Calculated properties

Crystal; Symmetry; Functional; Result
Ba8Cu8O19; P1; DFT-r2SCAN; "closest Cu–O contact distance 1.80 Å; closest Ba–O contact distance 2.64 Å"
BaSr2Ag; Pnma; DFT-r2SCAN; "closest Sr–Ag contact distance 3.30 Å; closest Ba–Ag contact distance 3.38 Å"
Sc5Ga4Al; P4/mmm; DFT-r2SCAN; "closest Sc–Ga contact distance 2.88 Å; closest Sc–Al contact distance 2.92 Å"
La2Pd6GaB; Pmmn; DFT-r2SCAN; "closest Pd–B contact distance 2.09 Å; closest Pd–Ga contact distance 2.53 Å; closest La–Pd contact distance 2.98 Å"
Mg6Ag5Ge; P2/m; DFT-r2SCAN; "closest Mg–Ag contact distance 2.82 Å; closest Mg–Ge contact distance 2.86 Å"
CaCuTeO5; C2/c; r2SCAN+U; "closest Te–O contact distance 1.90 Å; closest Cu–O contact distance 1.92 Å; closest Ca–O contact distance 2.37 Å"
NaPaN2; R-3m; DFT-r2SCAN; "closest Pa–N contact distance 2.31 Å; closest Na–N contact distance 2.72 Å"
Sc6P2TeSe3; C2/m; DFT-r2SCAN; "closest Sc–P contact distance 2.57 Å; closest Sc–Se contact distance 2.64 Å; closest Sc–Te contact distance 2.88 Å"